Computed values

Q: What does MACE-MPA-0 (machine-learned potential) give for monoclinic TiMgS$_{3}$ (Cm)?
A: The heat of formation is -1.2 eV atom⁻¹.

Q: What does DFT (PBE) give for trigonal SnZn$_{4}$MgO$_{6}$ (P3m1)?
A: The heat of formation is -1.5 eV atom⁻¹.

Task: estimate the PET-OMat-S (machine-learned potential) result for Mo3Cr3Si2 (R32).
Answer: heat of formation -0.3 eV atom⁻¹

Q: What does PET-MAD-S 1.6 (machine-learned potential) give for GaAl3P2N6 (P3m1)?
A: The heat of formation is -0.5 eV atom⁻¹.

Task: estimate the revPBE+D3(BJ) result for orthorhombic ZnCa$_{3}$F$_{8}$ (Cmmm) (remark: doubtful: it includes the strain energy of another functional's geometry).
Answer: heat of formation -3.5 eV atom⁻¹

Task: estimate the MACE-MPA-0 (machine-learned potential) result for orthorhombic WVSi$_{4}$ (Cmmm).
Answer: heat of formation -0.4 eV atom⁻¹

Task: estimate the DFT (PBE) result for rhombohedral aluminium oxide (R$\bar{3}$).
Answer: heat of formation -2.9 eV atom⁻¹
In the lab, Al2O3 (Cr2O3 type, R-3c) shows a formation enthalpy of -1674 kJ/mol (298 K).

Q: What does SevenNet-0 (machine-learned potential) give for Tl4AsF (R-3m)?
A: The heat of formation is -0.5 eV atom⁻¹.